Relaxed structures from a DFT study of the etch step (*O)2SiF2 + HF(g) → (*O)SiF3 + *OH (HF breaking the Si-O back bond, with a neighbouring group of the surface as the proton's relay; once the site has reacted with 1 HF) on α-quartz SiO2(10-10) with 7.6 vicinal silanols per nm²

They can include metastable forms, forms that only their symmetry keeps from distorting, and reference structures, such as a clean host or a free molecule. Many lattices were held, and may come from another functional. Learned potentials proposed many of the starting structures, and made any amorphous part.

A slab (3 F, 21 H, 69 O and 30 Si atoms), relaxed in r2SCAN+rVV10 with the first 50 atoms held:
123
Lattice="11.1211 0 0 0.9374 11.7659 0 0 0 25" pbc="T T F"
O 2.27 1.44 6
O 9.13 3.794 6
O 4.869 6.147 6
O 11.729 8.5 6
O 7.468 10.853 6
H 9.507 0.821 6.15
H 1.326 1.627 6.058
H 5.245 3.174 6.15
H 8.186 3.98 6.058
H 0.985 5.527 6.15
H 3.925 6.333 6.058
H 7.845 7.88 6.15
H 10.785 8.686 6.058
H 3.584 10.234 6.15
H 6.524 11.04 6.058
O 10.154 1.363 6.607
O 5.893 3.716 6.607
O 1.633 6.069 6.607
O 8.493 8.422 6.607
O 4.232 10.776 6.607
Si 2.844 0.477 7.166
Si 9.704 2.83 7.166
Si 5.443 5.183 7.166
Si 1.182 7.536 7.166
Si 8.042 9.889 7.166
O 4.239 1.069 7.729
O 11.099 3.422 7.729
O 6.838 5.776 7.729
O 2.577 8.129 7.729
O 9.437 10.482 7.729
O 1.736 0.404 8.335
O 8.596 2.757 8.335
O 4.335 5.111 8.335
O 11.195 7.464 8.335
O 6.935 9.817 8.335
O 6.589 1.14 8.897
O 2.328 3.493 8.897
O 9.188 5.846 8.897
O 4.928 8.199 8.897
O 11.788 10.553 8.897
Si 5.005 1.33 9.123
Si 0.744 3.684 9.123
Si 7.604 6.037 9.123
Si 3.343 8.39 9.123
Si 10.203 10.743 9.123
Si 8.002 1.723 9.425
Si 3.741 4.076 9.425
Si 10.601 6.429 9.425
Si 6.34 8.782 9.425
Si 2.079 11.135 9.425
O 9.009 0.484 9.65
O 4.742 2.832 9.661
O 0.481 5.187 9.652
O 7.349 7.545 9.652
O 3.082 9.896 9.66
O 4.428 0.255 10.172
O 0.222 2.623 10.232
O 7.014 4.979 10.188
O 2.802 7.354 10.242
O 9.663 9.691 10.215
O 1.013 0.15 10.842
O 7.789 2.503 10.815
O 3.545 4.873 10.816
O 10.411 7.215 10.818
O 6.092 9.545 10.819
Si 0.68 1.641 11.433
Si 7.452 3.983 11.375
Si 3.206 6.332 11.427
Si 10.09 8.688 11.399
Si 5.778 11.029 11.376
H 3.678 11.119 12.039
O 2.04 2.198 12.113
O 8.788 4.579 12.055
O 11.422 9.241 12.143
O 7.13 11.562 12.061
O 4.506 6.898 12.21
O 6.229 3.883 12.416
O 1.941 6.205 12.428
O 8.844 8.593 12.413
O 4.552 11.009 12.44
O 10.585 1.509 12.481
O 9.541 11.626 13.138
O 11.108 4.591 13.254
O 6.892 7.084 13.294
Si 7.04 0.141 13.382
O 4.338 2.361 13.427
Si 9.534 4.871 13.454
Si 2.735 2.542 13.55
Si 1.407 5.263 13.633
Si 5.314 7.144 13.585
Si 8.359 7.664 13.645
O 2.477 9.205 13.632
Si 0.891 9.555 13.612
Si 9.978 0.584 13.67
Si 5.829 2.93 13.669
O 6.848 1.688 13.757
O 9.369 6.428 13.846
O 2.464 4.093 13.927
O 11.93 11.12 13.963
O 4.989 8.625 14.181
O 8.964 3.927 14.648
O 7.467 10.959 14.624
O 2.09 1.651 14.721
O 4.938 6.035 14.7
Si 3.656 9.321 14.712
H 2.345 0.731 14.842
O 11.332 8.611 14.754
H 8.021 3.968 14.91
H 6.562 11.093 14.927
O 9.752 1.381 15.031
H 9.492 2.323 14.991
O 6.118 3.734 15.044
O 1.306 6.152 15
H 0.85 7.027 14.976
O 8.489 8.52 15.015
H 10.39 8.7 15.006
H 8.091 9.419 14.998
H 5.698 4.625 15.071
F 4.011 10.807 15.14
H 4.274 6.12 15.429
F 3.176 8.642 16.049
H 2.386 5.989 16.075
F 3.204 5.883 16.587

A slab (3 F, 21 H, 69 O and 30 Si atoms), relaxed in r2SCAN+rVV10 with the first 50 atoms held:
123
Lattice="11.1211 0 0 0.9374 11.7659 0 0 0 25" pbc="T T F"
O 2.27 1.44 6
O 9.13 3.794 6
O 4.869 6.147 6
O 11.729 8.5 6
O 7.468 10.853 6
H 9.507 0.821 6.15
H 1.326 1.627 6.058
H 5.245 3.174 6.15
H 8.186 3.98 6.058
H 0.985 5.527 6.15
H 3.925 6.333 6.058
H 7.845 7.88 6.15
H 10.785 8.686 6.058
H 3.584 10.234 6.15
H 6.524 11.04 6.058
O 10.154 1.363 6.607
O 5.893 3.716 6.607
O 1.633 6.069 6.607
O 8.493 8.422 6.607
O 4.232 10.776 6.607
Si 2.844 0.477 7.166
Si 9.704 2.83 7.166
Si 5.443 5.183 7.166
Si 1.182 7.536 7.166
Si 8.042 9.889 7.166
O 4.239 1.069 7.729
O 11.099 3.422 7.729
O 6.838 5.776 7.729
O 2.577 8.129 7.729
O 9.437 10.482 7.729
O 1.736 0.404 8.335
O 8.596 2.757 8.335
O 4.335 5.111 8.335
O 11.195 7.464 8.335
O 6.935 9.817 8.335
O 6.589 1.14 8.897
O 2.328 3.493 8.897
O 9.188 5.846 8.897
O 4.928 8.199 8.897
O 11.788 10.553 8.897
Si 5.005 1.33 9.123
Si 0.744 3.684 9.123
Si 7.604 6.037 9.123
Si 3.343 8.39 9.123
Si 10.203 10.743 9.123
Si 8.002 1.723 9.425
Si 3.741 4.076 9.425
Si 10.601 6.429 9.425
Si 6.34 8.782 9.425
Si 2.079 11.135 9.425
O 9.007 0.485 9.644
O 7.352 7.547 9.649
O 4.742 2.833 9.66
O 0.484 5.19 9.651
O 3.081 9.892 9.662
O 4.441 0.252 10.179
O 0.219 2.637 10.241
O 7.004 4.986 10.181
O 2.75 7.339 10.205
O 9.739 9.711 10.282
O 0.961 0.152 10.823
O 7.801 2.522 10.809
O 3.543 4.871 10.815
O 10.411 7.213 10.823
O 6.106 9.555 10.821
Si 5.993 11.081 11.338
Si 0.692 1.635 11.422
Si 7.421 3.988 11.37
Si 3.134 6.319 11.393
Si 10.047 8.654 11.46
O 7.454 11.647 11.755
O 2.066 2.191 12.08
O 8.719 4.595 12.109
O 4.365 6.961 12.208
O 6.163 3.895 12.369
O 1.858 6.134 12.371
O 8.71 8.54 12.357
O 11.285 9.082 12.432
O 10.633 1.542 12.518
O 5.123 11.201 12.684
H 4.308 10.736 12.912
Si 7.114 0.182 13.234
O 6.72 7.083 13.243
O 9.627 11.652 13.233
O 11 4.624 13.345
O 4.313 2.4 13.455
Si 2.706 2.503 13.546
Si 9.423 4.902 13.523
O 6.863 1.715 13.648
Si 5.814 2.936 13.631
Si 1.343 5.227 13.597
Si 5.157 7.172 13.593
Si 8.175 7.669 13.611
Si 10.073 0.617 13.723
O 9.194 6.455 13.911
Si 11.655 9.558 13.936
O 2.353 4.039 13.953
O 0.889 11.12 13.963
H 6.349 10.944 14.158
O 4.767 8.6 14.252
O 7.31 10.973 14.327
O 1.959 8.726 14.4
F 3.385 10.579 14.365
H 1.693 7.759 14.639
H 2.192 0.616 14.695
O 2.079 1.576 14.696
O 8.896 3.943 14.722
O 4.774 5.992 14.663
O 1.294 6.318 14.831
H 7.765 9.489 14.832
H 9.556 2.343 15.046
O 6.126 3.745 15.005
H 7.942 3.944 14.961
O 8.141 8.579 14.953
O 9.882 1.423 15.086
H 5.65 4.604 15.056
H 9.735 8.956 15.132
O 10.715 9.052 15.113
Si 3.515 9.13 15.176
H 4.199 6.322 15.376
H 1.062 6.06 15.728
F 3.305 7.707 16.023
F 3.794 9.916 16.531

A slab (3 F, 21 H, 69 O and 30 Si atoms), relaxed in r2SCAN+rVV10 with the first 50 atoms held:
123
Lattice="11.1211 0 0 0.9374 11.7659 0 0 0 25" pbc="T T F"
O 2.27 1.44 6
O 9.13 3.794 6
O 4.869 6.147 6
O 11.729 8.5 6
O 7.468 10.853 6
H 9.507 0.821 6.15
H 1.326 1.627 6.058
H 5.245 3.174 6.15
H 8.186 3.98 6.058
H 0.985 5.527 6.15
H 3.925 6.333 6.058
H 7.845 7.88 6.15
H 10.785 8.686 6.058
H 3.584 10.234 6.15
H 6.524 11.04 6.058
O 10.154 1.363 6.607
O 5.893 3.716 6.607
O 1.633 6.069 6.607
O 8.493 8.422 6.607
O 4.232 10.776 6.607
Si 2.844 0.477 7.166
Si 9.704 2.83 7.166
Si 5.443 5.183 7.166
Si 1.182 7.536 7.166
Si 8.042 9.889 7.166
O 4.239 1.069 7.729
O 11.099 3.422 7.729
O 6.838 5.776 7.729
O 2.577 8.129 7.729
O 9.437 10.482 7.729
O 1.736 0.404 8.335
O 8.596 2.757 8.335
O 4.335 5.111 8.335
O 11.195 7.464 8.335
O 6.935 9.817 8.335
O 6.589 1.14 8.897
O 2.328 3.493 8.897
O 9.188 5.846 8.897
O 4.928 8.199 8.897
O 11.788 10.553 8.897
Si 5.005 1.33 9.123
Si 0.744 3.684 9.123
Si 7.604 6.037 9.123
Si 3.343 8.39 9.123
Si 10.203 10.743 9.123
Si 8.002 1.723 9.425
Si 3.741 4.076 9.425
Si 10.601 6.429 9.425
Si 6.34 8.782 9.425
Si 2.079 11.135 9.425
O 9.009 0.483 9.65
O 4.745 2.837 9.651
O 0.489 5.192 9.652
O 7.343 7.542 9.654
O 3.076 9.89 9.665
O 4.459 0.27 10.204
O 11.32 2.633 10.225
O 7.059 4.987 10.216
O 2.804 7.344 10.232
O 9.612 9.687 10.192
O 0.945 0.15 10.82
O 7.808 2.504 10.821
O 3.59 4.874 10.825
O 10.39 7.216 10.813
O 6.081 9.55 10.82
Si 0.702 1.643 11.404
Si 7.535 3.991 11.39
Si 3.226 6.328 11.408
Si 9.972 8.67 11.385
Si 5.805 11.036 11.41
O 2.098 2.22 11.985
O 8.905 4.548 12.051
O 7.193 11.565 12.056
O 4.474 6.981 12.229
O 11.227 9.251 12.206
O 8.67 8.503 12.329
O 1.968 6.229 12.422
O 10.679 1.567 12.537
O 6.338 3.935 12.464
O 4.644 11.045 12.527
H 3.957 10.364 12.56
H 2.546 8.219 13.073
O 9.608 11.691 13.071
O 4.412 2.325 13.256
Si 7.106 0.185 13.358
Si 2.813 2.513 13.415
O 11.189 4.645 13.388
O 6.85 6.918 13.41
O 2.455 9.128 13.39
Si 9.6 4.881 13.473
Si 5.851 2.937 13.646
Si 5.277 7.154 13.622
Si 8.302 7.617 13.633
Si 0.886 9.534 13.589
Si 10.053 0.581 13.662
Si 1.529 5.269 13.674
O 6.903 1.722 13.789
O 2.582 4.066 13.82
O 9.377 6.437 13.836
O 11.995 11.102 13.938
O 5.096 8.667 14.197
H 2.359 0.674 14.627
O 2.183 1.62 14.594
O 7.522 11.015 14.614
O 9.006 3.931 14.658
O 4.727 6.113 14.752
O 11.43 8.597 14.794
H 8.076 4.014 14.926
H 8.066 9.433 14.917
H 9.542 2.275 15.018
O 1.694 6.154 15.022
H 3.801 6.177 15.05
O 8.443 8.525 14.962
H 10.484 8.625 15.024
O 9.789 1.332 15.052
O 5.966 3.723 15.057
H 5.493 4.579 15.107
H 1.196 6.992 15.101
F 3.956 10.78 15.292
Si 4.58 9.361 15.538
H 7.43 11.467 15.46
F 3.505 8.478 16.263
F 5.774 9.581 16.535

A slab (3 F, 21 H, 69 O and 30 Si atoms), relaxed in r2SCAN+rVV10 with the first 50 atoms held:
123
Lattice="11.1211 0 0 0.9374 11.7659 0 0 0 25" pbc="T T F"
O 2.27 1.44 6
O 9.13 3.794 6
O 4.869 6.147 6
O 11.729 8.5 6
O 7.468 10.853 6
H 9.507 0.821 6.15
H 1.326 1.627 6.058
H 5.245 3.174 6.15
H 8.186 3.98 6.058
H 0.985 5.527 6.15
H 3.925 6.333 6.058
H 7.845 7.88 6.15
H 10.785 8.686 6.058
H 3.584 10.234 6.15
H 6.524 11.04 6.058
O 10.154 1.363 6.607
O 5.893 3.716 6.607
O 1.633 6.069 6.607
O 8.493 8.422 6.607
O 4.232 10.776 6.607
Si 2.844 0.477 7.166
Si 9.704 2.83 7.166
Si 5.443 5.183 7.166
Si 1.182 7.536 7.166
Si 8.042 9.889 7.166
O 4.239 1.069 7.729
O 11.099 3.422 7.729
O 6.838 5.776 7.729
O 2.577 8.129 7.729
O 9.437 10.482 7.729
O 1.736 0.404 8.335
O 8.596 2.757 8.335
O 4.335 5.111 8.335
O 11.195 7.464 8.335
O 6.935 9.817 8.335
O 6.589 1.14 8.897
O 2.328 3.493 8.897
O 9.188 5.846 8.897
O 4.928 8.199 8.897
O 11.788 10.553 8.897
Si 5.005 1.33 9.123
Si 0.744 3.684 9.123
Si 7.604 6.037 9.123
Si 3.343 8.39 9.123
Si 10.203 10.743 9.123
Si 8.002 1.723 9.425
Si 3.741 4.076 9.425
Si 10.601 6.429 9.425
Si 6.34 8.782 9.425
Si 2.079 11.135 9.425
O 9.01 0.484 9.65
O 4.742 2.834 9.656
O 0.48 5.187 9.654
O 7.35 7.545 9.653
O 3.084 9.898 9.657
O 4.472 0.272 10.213
O 0.22 2.618 10.225
O 7.014 4.978 10.184
O 2.793 7.356 10.237
O 9.66 9.689 10.212
O 1.017 0.152 10.843
O 7.782 2.501 10.816
O 3.539 4.874 10.814
O 10.402 7.211 10.818
O 6.083 9.542 10.818
Si 0.704 1.653 11.427
Si 7.442 3.982 11.373
Si 3.19 6.332 11.423
Si 10.079 8.684 11.396
Si 5.728 11.003 11.414
H 3.584 11.11 11.938
O 2.071 2.224 12.078
O 8.773 4.573 12.065
O 11.409 9.228 12.146
O 4.482 6.896 12.215
O 7.029 11.446 12.243
O 6.207 3.892 12.4
O 1.917 6.205 12.414
O 8.83 8.593 12.407
O 4.431 10.968 12.386
O 10.637 1.541 12.504
O 9.534 11.698 12.984
O 11.092 4.599 13.262
O 6.868 7.085 13.278
Si 7.059 0.165 13.417
O 4.333 2.37 13.442
Si 2.73 2.553 13.536
Si 9.519 4.875 13.462
Si 9.956 0.589 13.624
Si 1.394 5.271 13.628
Si 5.292 7.167 13.583
Si 8.33 7.666 13.635
Si 0.861 9.543 13.622
O 6.853 1.72 13.75
Si 5.819 2.951 13.665
O 2.44 9.186 13.661
O 9.342 6.432 13.849
O 2.455 4.103 13.919
O 11.871 11.108 13.96
O 4.975 8.659 14.148
O 2.053 1.651 14.68
O 8.956 3.932 14.661
O 4.93 6.072 14.718
Si 3.647 9.347 14.706
H 2.342 0.743 14.822
O 11.288 8.603 14.76
O 7.629 11.067 14.771
H 8.011 3.982 14.916
O 9.643 1.349 14.996
H 9.437 2.305 14.963
O 6.113 3.768 15.032
O 1.296 6.163 14.993
H 0.829 7.033 14.973
O 8.443 8.528 15.002
H 10.342 8.687 14.998
H 8.067 9.438 14.985
H 5.688 4.659 15.059
F 3.939 10.844 15.12
H 4.26 6.153 15.44
H 7.721 11.555 15.596
H 2.368 5.996 16.073
F 3.219 8.655 16.057
F 3.18 5.883 16.593

A slab (3 F, 21 H, 69 O and 30 Si atoms), relaxed in r2SCAN+rVV10 with the first 50 atoms held:
123
Lattice="11.1211 0 0 0.9374 11.7659 0 0 0 25" pbc="T T F"
O 2.27 1.44 6
O 9.13 3.794 6
O 4.869 6.147 6
O 11.729 8.5 6
O 7.468 10.853 6
H 9.507 0.821 6.15
H 1.326 1.627 6.058
H 5.245 3.174 6.15
H 8.186 3.98 6.058
H 0.985 5.527 6.15
H 3.925 6.333 6.058
H 7.845 7.88 6.15
H 10.785 8.686 6.058
H 3.584 10.234 6.15
H 6.524 11.04 6.058
O 10.154 1.363 6.607
O 5.893 3.716 6.607
O 1.633 6.069 6.607
O 8.493 8.422 6.607
O 4.232 10.776 6.607
Si 2.844 0.477 7.166
Si 9.704 2.83 7.166
Si 5.443 5.183 7.166
Si 1.182 7.536 7.166
Si 8.042 9.889 7.166
O 4.239 1.069 7.729
O 11.099 3.422 7.729
O 6.838 5.776 7.729
O 2.577 8.129 7.729
O 9.437 10.482 7.729
O 1.736 0.404 8.335
O 8.596 2.757 8.335
O 4.335 5.111 8.335
O 11.195 7.464 8.335
O 6.935 9.817 8.335
O 6.589 1.14 8.897
O 2.328 3.493 8.897
O 9.188 5.846 8.897
O 4.928 8.199 8.897
O 11.788 10.553 8.897
Si 5.005 1.33 9.123
Si 0.744 3.684 9.123
Si 7.604 6.037 9.123
Si 3.343 8.39 9.123
Si 10.203 10.743 9.123
Si 8.002 1.723 9.425
Si 3.741 4.076 9.425
Si 10.601 6.429 9.425
Si 6.34 8.782 9.425
Si 2.079 11.135 9.425
O 9.009 0.484 9.648
O 4.745 2.835 9.655
O 0.48 5.186 9.656
O 7.346 7.544 9.654
O 3.084 9.897 9.661
O 4.447 0.262 10.186
O 0.209 2.616 10.217
O 7.056 4.986 10.214
O 2.769 7.345 10.211
O 9.664 9.697 10.229
O 0.998 0.142 10.842
O 7.807 2.505 10.82
O 3.538 4.865 10.812
O 10.392 7.213 10.818
O 6.102 9.556 10.82
Si 0.692 1.645 11.415
Si 7.503 3.986 11.396
Si 3.172 6.326 11.396
Si 10.067 8.679 11.412
Si 5.751 11.027 11.399
O 2.073 2.204 12.038
H 3.619 11.107 11.968
O 8.848 4.553 12.098
O 4.489 6.908 12.138
O 11.389 9.214 12.182
O 7.06 11.549 12.172
O 6.273 3.905 12.431
O 1.912 6.195 12.392
O 8.807 8.57 12.422
O 4.477 11.003 12.403
O 10.634 1.545 12.502
O 9.544 11.703 13.034
O 4.365 2.329 13.341
O 6.85 6.987 13.312
Si 7.062 0.188 13.409
O 11.138 4.646 13.412
Si 2.766 2.532 13.476
Si 9.552 4.881 13.518
Si 5.266 7.167 13.52
Si 9.979 0.6 13.647
Si 8.296 7.637 13.641
O 2.477 9.219 13.641
Si 0.89 9.548 13.635
Si 5.817 2.951 13.661
Si 1.483 5.288 13.673
O 6.854 1.727 13.808
O 2.534 4.085 13.845
O 9.329 6.436 13.897
O 5.016 8.687 14.032
O 11.894 11.115 13.958
O 2.109 1.646 14.644
O 8.954 3.941 14.705
O 4.768 6.132 14.683
Si 3.703 9.338 14.674
O 7.678 11.004 14.705
H 2.378 0.732 14.786
O 11.371 8.604 14.799
H 8.137 9.511 14.851
O 9.72 1.368 15.02
H 9.462 2.31 15.002
O 5.991 3.778 15.042
H 8.015 4.011 14.958
O 1.639 6.173 15.016
H 3.868 6.213 15.041
O 8.308 8.535 15.001
H 5.529 4.643 15.075
H 1.14 7.007 15.096
H 10.448 8.682 15.083
F 3.998 10.819 15.139
H 6.88 11.104 15.24
F 3.304 8.562 15.986
H 6.991 8.807 16.192
F 6.317 9.327 16.592

A slab (3 F, 21 H, 69 O and 30 Si atoms), relaxed in r2SCAN+rVV10 with the first 50 atoms held:
123
Lattice="11.1211 0 0 0.9374 11.7659 0 0 0 25" pbc="T T F"
O 2.27 1.44 6
O 9.13 3.794 6
O 4.869 6.147 6
O 11.729 8.5 6
O 7.468 10.853 6
H 9.507 0.821 6.15
H 1.326 1.627 6.058
H 5.245 3.174 6.15
H 8.186 3.98 6.058
H 0.985 5.527 6.15
H 3.925 6.333 6.058
H 7.845 7.88 6.15
H 10.785 8.686 6.058
H 3.584 10.234 6.15
H 6.524 11.04 6.058
O 10.154 1.363 6.607
O 5.893 3.716 6.607
O 1.633 6.069 6.607
O 8.493 8.422 6.607
O 4.232 10.776 6.607
Si 2.844 0.477 7.166
Si 9.704 2.83 7.166
Si 5.443 5.183 7.166
Si 1.182 7.536 7.166
Si 8.042 9.889 7.166
O 4.239 1.069 7.729
O 11.099 3.422 7.729
O 6.838 5.776 7.729
O 2.577 8.129 7.729
O 9.437 10.482 7.729
O 1.736 0.404 8.335
O 8.596 2.757 8.335
O 4.335 5.111 8.335
O 11.195 7.464 8.335
O 6.935 9.817 8.335
O 6.589 1.14 8.897
O 2.328 3.493 8.897
O 9.188 5.846 8.897
O 4.928 8.199 8.897
O 11.788 10.553 8.897
Si 5.005 1.33 9.123
Si 0.744 3.684 9.123
Si 7.604 6.037 9.123
Si 3.343 8.39 9.123
Si 10.203 10.743 9.123
Si 8.002 1.723 9.425
Si 3.741 4.076 9.425
Si 10.601 6.429 9.425
Si 6.34 8.782 9.425
Si 2.079 11.135 9.425
O 9.012 0.486 9.649
O 4.742 2.835 9.649
O 0.481 5.186 9.656
O 7.347 7.544 9.654
O 3.087 9.9 9.658
O 11.327 2.615 10.217
O 7.043 4.98 10.189
O 2.779 7.349 10.219
O 9.662 9.698 10.229
O 4.52 0.289 10.256
O 0.997 0.146 10.842
O 7.762 2.498 10.814
O 3.536 4.864 10.812
O 10.384 7.213 10.814
O 6.095 9.554 10.818
Si 0.692 1.65 11.418
Si 7.475 3.988 11.376
Si 3.187 6.328 11.4
Si 10.051 8.676 11.416
Si 5.703 10.991 11.452
H 3.525 11.084 11.875
O 2.069 2.214 12.04
O 8.843 4.508 12.059
O 4.512 6.893 12.141
O 11.375 9.201 12.188
O 6.222 3.995 12.389
O 1.931 6.204 12.4
O 8.794 8.57 12.426
O 4.356 10.952 12.352
O 6.922 11.369 12.439
O 10.636 1.548 12.512
O 9.513 11.688 12.929
O 4.37 2.334 13.322
O 11.161 4.592 13.333
Si 7.068 0.227 13.426
O 6.856 7.008 13.363
Si 2.771 2.54 13.476
Si 9.579 4.854 13.455
Si 5.267 7.168 13.534
Si 9.931 0.571 13.592
O 6.918 1.818 13.578
Si 5.816 2.989 13.594
Si 1.475 5.278 13.656
Si 8.325 7.622 13.653
O 2.421 9.182 13.687
Si 0.84 9.527 13.658
O 9.383 6.417 13.781
O 2.548 4.094 13.853
O 4.977 8.687 14.024
O 11.844 11.104 13.956
O 2.121 1.652 14.645
O 8.989 3.937 14.669
O 4.775 6.124 14.694
Si 3.67 9.334 14.682
H 2.385 0.733 14.77
O 11.291 8.611 14.82
H 9.391 2.279 14.944
H 8.047 4.015 14.91
O 7.772 11.38 14.944
O 9.541 1.31 14.966
O 6.025 3.756 15.006
O 1.549 6.154 15.01
O 8.464 8.431 15.043
H 5.559 4.616 15.08
H 3.878 6.202 15.056
H 1.038 6.984 15.074
H 10.355 8.692 15.082
F 3.938 10.827 15.12
H 7.705 8.782 15.548
H 7.449 0.016 15.575
H 6.838 10.448 15.737
F 3.326 8.569 16.018
F 6.481 9.715 16.256

A slab (3 F, 21 H, 69 O and 30 Si atoms), relaxed in r2SCAN+rVV10 with the first 50 atoms held:
123
Lattice="11.1211 0 0 0.9374 11.7659 0 0 0 25" pbc="T T F"
O 2.27 1.44 6
O 9.13 3.794 6
O 4.869 6.147 6
O 11.729 8.5 6
O 7.468 10.853 6
H 9.507 0.821 6.15
H 1.326 1.627 6.058
H 5.245 3.174 6.15
H 8.186 3.98 6.058
H 0.985 5.527 6.15
H 3.925 6.333 6.058
H 7.845 7.88 6.15
H 10.785 8.686 6.058
H 3.584 10.234 6.15
H 6.524 11.04 6.058
O 10.154 1.363 6.607
O 5.893 3.716 6.607
O 1.633 6.069 6.607
O 8.493 8.422 6.607
O 4.232 10.776 6.607
Si 2.844 0.477 7.166
Si 9.704 2.83 7.166
Si 5.443 5.183 7.166
Si 1.182 7.536 7.166
Si 8.042 9.889 7.166
O 4.239 1.069 7.729
O 11.099 3.422 7.729
O 6.838 5.776 7.729
O 2.577 8.129 7.729
O 9.437 10.482 7.729
O 1.736 0.404 8.335
O 8.596 2.757 8.335
O 4.335 5.111 8.335
O 11.195 7.464 8.335
O 6.935 9.817 8.335
O 6.589 1.14 8.897
O 2.328 3.493 8.897
O 9.188 5.846 8.897
O 4.928 8.199 8.897
O 11.788 10.553 8.897
Si 5.005 1.33 9.123
Si 0.744 3.684 9.123
Si 7.604 6.037 9.123
Si 3.343 8.39 9.123
Si 10.203 10.743 9.123
Si 8.002 1.723 9.425
Si 3.741 4.076 9.425
Si 10.601 6.429 9.425
Si 6.34 8.782 9.425
Si 2.079 11.135 9.425
O 9.009 0.484 9.651
O 4.742 2.833 9.66
O 0.481 5.187 9.653
O 7.349 7.544 9.653
O 3.082 9.896 9.659
O 4.431 0.257 10.176
O 0.223 2.622 10.232
O 7.014 4.979 10.187
O 2.802 7.355 10.242
O 9.662 9.691 10.215
O 1.015 0.15 10.842
O 7.787 2.502 10.816
O 3.543 4.872 10.816
O 10.409 7.214 10.818
O 6.093 9.546 10.819
Si 0.679 1.641 11.433
Si 7.448 3.981 11.375
Si 3.203 6.332 11.427
Si 10.086 8.687 11.398
Si 5.769 11.027 11.38
H 3.662 11.131 12.019
O 2.037 2.198 12.117
O 8.783 4.576 12.058
O 11.416 9.239 12.145
O 7.113 11.555 12.085
O 4.504 6.896 12.21
O 6.224 3.883 12.414
O 1.938 6.207 12.426
O 8.838 8.593 12.409
O 4.529 11.003 12.429
O 10.582 1.508 12.478
O 9.535 11.63 13.132
O 11.106 4.588 13.25
O 6.891 7.077 13.295
Si 7.036 0.145 13.394
O 4.334 2.363 13.432
Si 9.533 4.871 13.454
Si 2.731 2.546 13.554
Si 1.403 5.265 13.63
Si 5.312 7.148 13.583
Si 8.356 7.663 13.642
O 2.47 9.197 13.635
Si 0.885 9.552 13.614
Si 9.974 0.583 13.666
Si 5.824 2.935 13.672
O 6.843 1.692 13.764
O 9.372 6.43 13.839
O 2.464 4.099 13.926
O 11.925 11.118 13.961
O 4.994 8.637 14.164
O 7.486 10.968 14.649
O 2.084 1.662 14.729
O 8.969 3.933 14.655
O 4.935 6.05 14.707
Si 3.657 9.323 14.704
H 2.323 0.736 14.844
O 11.324 8.612 14.757
H 8.028 3.975 14.92
O 9.751 1.38 15.027
H 9.503 2.325 14.991
O 6.111 3.745 15.042
O 1.294 6.153 14.997
H 0.839 7.029 14.973
O 8.486 8.518 15.013
H 10.38 8.698 15.004
H 8.092 9.419 14.999
H 6.597 11.121 14.988
H 5.692 4.637 15.067
F 3.998 10.81 15.135
H 4.264 6.13 15.43
F 3.196 8.634 16.042
H 2.374 5.989 16.071
F 3.191 5.878 16.584

A slab (3 F, 21 H, 69 O and 30 Si atoms), relaxed in r2SCAN+rVV10 with the first 50 atoms held:
123
Lattice="11.1211 0 0 0.9374 11.7659 0 0 0 25" pbc="T T F"
O 2.27 1.44 6
O 9.13 3.794 6
O 4.869 6.147 6
O 11.729 8.5 6
O 7.468 10.853 6
H 9.507 0.821 6.15
H 1.326 1.627 6.058
H 5.245 3.174 6.15
H 8.186 3.98 6.058
H 0.985 5.527 6.15
H 3.925 6.333 6.058
H 7.845 7.88 6.15
H 10.785 8.686 6.058
H 3.584 10.234 6.15
H 6.524 11.04 6.058
O 10.154 1.363 6.607
O 5.893 3.716 6.607
O 1.633 6.069 6.607
O 8.493 8.422 6.607
O 4.232 10.776 6.607
Si 2.844 0.477 7.166
Si 9.704 2.83 7.166
Si 5.443 5.183 7.166
Si 1.182 7.536 7.166
Si 8.042 9.889 7.166
O 4.239 1.069 7.729
O 11.099 3.422 7.729
O 6.838 5.776 7.729
O 2.577 8.129 7.729
O 9.437 10.482 7.729
O 1.736 0.404 8.335
O 8.596 2.757 8.335
O 4.335 5.111 8.335
O 11.195 7.464 8.335
O 6.935 9.817 8.335
O 6.589 1.14 8.897
O 2.328 3.493 8.897
O 9.188 5.846 8.897
O 4.928 8.199 8.897
O 11.788 10.553 8.897
Si 5.005 1.33 9.123
Si 0.744 3.684 9.123
Si 7.604 6.037 9.123
Si 3.343 8.39 9.123
Si 10.203 10.743 9.123
Si 8.002 1.723 9.425
Si 3.741 4.076 9.425
Si 10.601 6.429 9.425
Si 6.34 8.782 9.425
Si 2.079 11.135 9.425
O 9.011 0.484 9.65
O 4.744 2.835 9.653
O 0.479 5.185 9.656
O 7.348 7.544 9.651
O 3.084 9.898 9.661
O 4.468 0.272 10.21
O 0.209 2.615 10.217
O 7.045 4.983 10.205
O 2.775 7.348 10.217
O 9.657 9.695 10.221
O 1 0.144 10.844
O 7.799 2.503 10.819
O 3.546 4.872 10.812
O 10.401 7.214 10.816
O 6.087 9.551 10.817
Si 0.706 1.651 11.412
Si 7.488 3.986 11.389
Si 3.174 6.33 11.403
Si 10.036 8.673 11.408
Si 5.723 11.009 11.418
H 3.574 11.085 11.93
O 2.081 2.218 12.036
O 8.837 4.552 12.08
O 4.472 6.918 12.173
O 11.332 9.225 12.209
O 7.012 11.475 12.256
O 6.259 3.911 12.425
O 1.903 6.192 12.384
O 8.75 8.539 12.371
O 4.421 10.975 12.384
O 10.648 1.551 12.508
O 9.517 11.73 13.018
O 4.362 2.344 13.366
O 11.127 4.643 13.389
O 6.823 7.017 13.361
Si 7.028 0.172 13.452
Si 2.762 2.543 13.484
Si 9.544 4.893 13.493
Si 9.959 0.593 13.608
Si 5.239 7.179 13.564
Si 8.284 7.656 13.648
Si 5.822 2.957 13.664
Si 1.465 5.295 13.666
O 2.409 9.201 13.672
Si 0.823 9.537 13.67
O 6.869 1.74 13.782
O 2.517 4.094 13.856
O 9.313 6.438 13.875
O 11.844 11.115 13.993
O 4.961 8.69 14.091
O 2.085 1.645 14.632
O 8.955 3.931 14.677
O 4.747 6.122 14.711
Si 3.635 9.344 14.699
H 2.394 0.747 14.798
O 11.288 8.612 14.831
O 7.602 11.069 14.785
H 9.456 2.384 14.904
H 8.018 4.01 14.943
O 9.687 1.421 14.982
O 6.026 3.789 15.039
O 1.595 6.184 15.008
O 8.402 8.551 14.986
H 8.018 9.463 14.952
H 5.554 4.648 15.086
H 3.845 6.19 15.065
H 1.075 7.005 15.094
H 10.34 8.668 15.061
F 3.904 10.831 15.152
H 8.007 11.441 15.603
F 3.253 8.585 16.029
H 8.838 0.79 16.091
F 8.198 0.336 16.666
